| Compound | Space group | System | Theory | Remark | Result |
|---|---|---|---|---|---|
| trigonal LiAuSn₂ | P3̄m1 | -1.5% [0001] uniaxial strain | PBEsol | doubtful | energy relative to the unstrained cell 0.989 meV/atom |
| monoclinic Nb₂TiRuO₈ | P2/m | - | SevenNet-l3i5 (machine-learned potential) | - | volume 11.6 Å³/atom |
| orthorhombic ordered Ta₀.₂₅Nb₀.₇₅C | Cmmm | - | PET-MAD-S 1.6 (machine-learned potential) | - | bulk modulus 220 GPa |
| GeSb2STe3 | - | sheet, -3% uniaxial strain in its plane, at right angles to a shortest lattice vector | PBE | doubtful | electron affinity 4.46 eV |